According to Tersoff (force field), zinc blende Si0.5Ge0.5 has an energy difference ΔE with respect to the I-4m2 phase of 1.07 meV atom⁻¹.